{"compound": "the reaction SiH2CH3* → SiHCH3* + H* on Ni/Si-terminated NiSi(111)", "method": "rev-vdW-DF2", "Si-H distance in the transition state (breaking bond) [Å]": 2.17, "magnitude of the transition state's imaginary frequency (rigid slab) [cm-1]": 667, "net Bader charge on the adsorbate in the transition state [e]": 0.12, "zero-point correction to the forward barrier [eV]": -0.07}
{"compound": "InP", "space_group": "F-43m", "system": "in compression along [100], other stresses relaxed", "method": "r²SCAN", "strain energy (at 12% compressive strain) [meV/atom]": 59.5, "strain energy (at 14% compressive strain) [meV/atom]": 78.6, "strain energy (at 16% compressive strain) [meV/atom]": 99.6, "strain energy (at 18% compressive strain) [meV/atom]": 122.4, "strain energy (at 20% compressive strain) [meV/atom]": 146.8, "strain energy (at 22% compressive strain) [meV/atom]": 172.7}
{"compound": "hydrolytic Si–O scission aided by H3PO4(aq) in the Si(CH3)2(OH)-OSi(OH)3 cluster representing a low-k SiCOH dielectric", "system": "3 additional explicit water molecules, 1 M etchant, associative mechanism", "method": "LC-ωPBE-D3(BJ)/SMD//B3LYP-D4", "remark": "this method missed its lab check", "Gibbs energy barrier at 25 °C (largest rise from the reactants or any minimum reached first) [kJ/mol]": 104.6, "log10 of the Eyring rate per bond in s⁻¹ (25 °C, 1 mol/L of etchant)": -5.5}
{"compound": "reaction AlH2(acac)* → AlH2* + acac* on Al-terminated θ-CuAl2(001)", "system": "acac: acetylacetonate", "method": "harmonic transition-state theory on rev-vdW-DF2", "remark": "this method missed its lab check on barriers; DFT didn't follow the whole path", "log10 of the reaction probability per collision from the gas (300 °C)": 0.0}
{"compound": "low-density amorphous InGaZnO4 (4.75 g/cm³)", "system": "O atom (bonded to 2 In and 2 Zn; 2.68 Å from the defect) at an O vacancy (charge 0; the missing O was bonded to 3 In and 1 Ga; nearest metals In at 2.0 Å, Ga at 2.0 Å, In at 2.2 Å, In at 2.5 Å and Zn at 3.5 Å)", "method": "r²SCAN", "remark": "such values missed their lab check; a learned potential made the glass", "quadrupole coupling C_Q of ¹⁷O [MHz]": -3.05, "field-gradient asymmetry η": 0.86}
{"compound": "gas-phase protolysis RhCp(CO)2 + HCOOH → Rh(HCOO)(CO)2 + CpH", "method": "transition-state theory with Eckart tunneling on r²SCAN-D4//ωB97X-D3(BJ)", "remark": "the same calculation in ωB97M-V missed its lab check on rates; part of the path wasn't followed, so the barrier may be higher", "log10 of the rate constant in cm³ molecule⁻¹ s⁻¹ (100 °C, high-pressure limit)": -24.7, "log10 of the rate constant in cm³ molecule⁻¹ s⁻¹ (200 °C, high-pressure limit)": -22.7, "log10 of the rate constant in cm³ molecule⁻¹ s⁻¹ (300 °C, high-pressure limit)": -21.3, "log10 of the rate constant in cm³ molecule⁻¹ s⁻¹ (400 °C, high-pressure limit)": -20.3}
{"compound": "gaseous Hf(SH)3⁺", "system": "singlet, cation of: tris(sulfanyl)hafnium", "method": "ωB97X-D3(BJ)", "zero-point energy [eV]": 0.723, "lowest harmonic wavenumber [cm-1]": 63, "highest harmonic wavenumber [cm-1]": 2689}
{"compound": "gaseous MoCl4(OMe)⁻", "system": "triplet, anion of: tetrachloro(methoxo)molybdenum", "method": "ωB97M-V//ωB97X-D3(BJ)", "remark": "the singlet is spin-contaminated, so the true gap is probably about twice this", "electronic energy of the singlet relative to the triplet [eV]": 0.35}